Simulation summary

crystal & case & method & remark & result \\
\hline
non-crystalline SiO2 with 4.1 surface OH per nm² & reaction O-H* + SiH2(NHtBu)2 → O-SiH2(NHtBu)* + tBuNH2 (first ligand exchange), 1.45 nm² surface cell & r2SCAN+rVV10 & one patch of a glass that a learned potential made & zero-point vibrational energy (ZPVE) correction to the barrier height, measured from the adsorbed state 0.05 eV; zero-point energy correction to the transition-state energy relative to the separated reactants 0.08 eV; zero-point correction to E_ads before reaction 0.02 eV; ΔE_ZPE of the overall reaction, from separated reactants to separated products 0.05 eV \\
Si(100)-(2×1) slab, one OH plus one H per dimer, every OH on the same row side & etch step (*Si)2(*SiH)Si(OH) + HF(g) → (*Si)2(*SiH)SiF + H2O(g) (HF replacing OH), 1.18 nm² surface cell & r2SCAN+rVV10 & - & ΔZPE of activation from the adsorbed state -0.02 eV; zero-point energy correction to the transition-state energy, relative to the separated reactants 0.07 eV; ΔZPE of adsorption before reaction 0.09 eV; zero-point contribution to the reaction energy with reactants and products both at infinite separation 0.02 eV \\
(100) surface of Si0.5Ge0.5 whose dimers each carry OH on silicon and H on germanium, on alternate sides of the row & etch step (*Ge)(*GeH)(*Si)Si(OH) + H2O(g) + H2O(g) → (*Ge)(*GeH)Si(OH)2 + *SiH + H2O(g) (H2O breaking the Si-Si back bond, with a second H2O as the proton's relay), central Si, starting bonds to O/Si/Ge/Ge = 1.66/2.36/2.40/2.47 Å, dissociation of the 2.36 Å bond, 1.22 nm² per cell & r2SCAN+rVV10 & one random arrangement of the alloy & ZPE correction to Ea (adsorbed state → TS) -0.12 eV; ZPE correction to the transition-state energy relative to the separated reactants 0.08 eV; ZPE correction to the coadsorption energy of both molecules before reaction 0.20 eV; ZPE contribution to the overall reaction energy (reactants and products both separated) 0.02 eV \\